DFT results

| Formula | Space group | System | Theory | (V − V_0)/V_0 [%] |
|---|---|---|---|---|
| AlTiGeN | P-6m2, #187 | at 6 GPa | rev-vdW-DF2 | -9.797 |